Computed values

When a zinc-blende GaP(110) slab (film thickness 9.6 Å) is calculated with PBEsol, the ionization energy is 5.32 eV. Experimentally, it has an ionisation energy of 5.98 eV (single crystal, (110) face, 1x1 surface).
We ran r2SCAN on a Cu1 La1 O1 Se1(100) slab (space group P4/nmm, tetragonal) (film thickness 4.0 Å) and found that its ionization energy is 4.04 eV.
We ran r2SCAN on the (10-10) surface of InGa2P3 (space group P63mc) (3.4 Å film) and found that its ionization energy is 5.52 eV.
We ran PBE+D3(BJ) on a sheet of W3S4Se2 (space group Cm) (2 layers) (remark: doubtful) and found that its ionization energy is 4.60 eV.
When a rutile HfO2(110) slab (film thickness 13.8 Å) is calculated with r2SCAN, the ionization energy is 7.66 eV.
When a sheet of 2H-CdI2 (space group P-3m1) (4 layers) is calculated with MS2, the ionization energy is 6.47 eV.
We ran LDA on an isolated sheet of Mo2 S3 Se1 (space group Pm, monoclinic) (2 ML) (remark: doubtful) and found that its ionization energy is 5.55 eV.
When the (11-20) surface of MgGeN2 (space group R-3m) (7.4 Å film) is calculated with PBEsol, the ionization energy is 4.32 eV.
We ran HSE06@PBE on an isolated sheet of cadmium chloride CdCl2 (space group R-3m, rhombohedral) (2 ML) and found that its ionization energy is 8.95 eV.
When a (111)-oriented surface of calcium chloride CaCl2 (space group Fm-3m, cubic) (film thickness 15.3 Å) is calculated with r2SCAN, the ionization energy is 7.68 eV.
We ran PBE+D3(BJ) on a sheet of WMoS4 (space group Pmma) (3 layers) and found that its ionization energy is 5.25 eV.
When a rutile SnO2(100) slab (space group P42/mnm, tetragonal) (film thickness 4.8 Å) is calculated with PBEsol, the ionization energy is 8.06 eV. Experimentally, SnO2 (P42/mnm) has an ionisation energy of 8.6 eV.
We ran PBEsol on a C1 Si5(100) slab (space group I-4m2, tetragonal) (H-terminated 3.6 Å slab) and found that its ionization energy is 4.30 eV.
When an isolated sheet of indium gallium selenide In5GaSe6 (space group Cm, monoclinic) (2 ML) is calculated with HSE06@PBE (remark: doubtful), the ionization energy is 5.93 eV.
We ran r2SCAN on the (001) surface of rock-salt AgBr (space group Fm-3m) (5.8 Å film) and found that its ionization energy is 6.01 eV. Measurements on AgBr (Fm-3m) find an ionisation energy of 6 eV (photoemission threshold).
We ran PBEsol on a B1 S4 V1(100) slab (space group I-4, tetragonal) (film thickness 5.0 Å) and found that its ionization energy is 5.88 eV.